compound & symmetry & case & functional & result \\
\hline
UFeRh$_2$ & Fm$\bar{3}$m, no. 225 & - & r²SCAN & total magnetic moment per atom 0.37 μB/atom \\
Y$_4$C$_7$ & P2$_1$/c, no. 14 & - & r²SCAN & total magnetic moment per atom 0.00 μB/atom \\
pyrite-type ZnSe$_2$ & - & - & the study of doping limits (r²SCAN+rVV10, against HSE06's band edges) & n-type doping limit below the conduction band minimum 1.17 eV; p-type Fermi-level pinning energy above the valence-band maximum -0.35 eV \\
(0001) BN surface & P6$_3$/mmc, no. 194 & - & r²SCAN+rVV10 & surface energy γ 0.16 J/m^2 \\
GaAlSbAs & R3m, no. 160 & $\mathrm{H_{i}}$ defect & the study of a defect in HSE06 (with r²SCAN's lattice and size correction) & HSE06 formation energy of H_i⁺ at the VBM (H$_2$ gas reference) 1.28 eV \\
Mg2(BO3)F & Pnma & - & r²SCAN & density 3.11 g cm⁻³; formation energy ΔE$_{cp}$ relative to the most competing phases 5 meV atom⁻¹; E$_{coh}$ 5.81 eV per atom \\
YSb$_{15}$O$_{24}$ & Pm, no. 6 & - & G0W0 from r²SCAN (with r²SCAN's spin-orbit coupling added) & theoretical lowest direct energy gap at the G0W0 level including spin–orbit interaction 4.14 eV; theoretical G0W0+SOC direct–fundamental gap difference 0.14 eV \\
Ti$_4$NiSi$_4$ & Pnma, no. 62 & - & r²SCAN & density 4.79 g cm⁻³; formation energy ΔE$_{cp}$ relative to the most competing phases 27 meV atom⁻¹; E$_{coh}$ 5.47 eV per atom; total DOS at the Fermi energy 0.56 per eV per atom \\
(120) Nb$_3$Ga surface & P4$_2$/n, no. 86 & - & GGA-PBEsol & surface energy γ 2.29 J/m^2 \\
(110) Ag$_8$Se surface & I4/mmm, no. 139 & - & r²SCAN+rVV10 & surface energy γ 1.03 J/m^2 \\
(0001) SrNi$_2$Ge surface & P6$_3$/mmc, no. 194 & - & r²SCAN & energy of oxygen adsorption with the regularized-restored SCAN (r²SCAN) functional -1.42 eV; energy of nitrogen adsorption with the regularized-restored SCAN (r²SCAN) functional -0.13 eV; nitrogen adsorption energy minus oxygen adsorption energy with the r2SCAN meta-GGA functional 1.288 eV \\
CdAlAsSe & R3m, no. 160 & - & HSE06+D3 & total magnetic moment per atom 0.00 μB/atom \\
LT-TiPtGe & - & - & r²SCAN+rVV10 & formation energy from the elements -0.96 eV per atom \\
BeAl$_2$SiN$_4$ & I$\bar{4}$2m, no. 121 & - & an optimally tuned hybrid & theoretical energy gap 5.54 eV \\
La2SnSb & Cmcm & (101) surface & r²SCAN & vacuum work function 3.42 eV \\
MgFeCrO$_4$ & P4$_1$22, no. 91 & $\mathrm{V_{O}}^{0}$ defect, O-rich & r²SCANh & formation energy E$_f$ 5.34 eV \\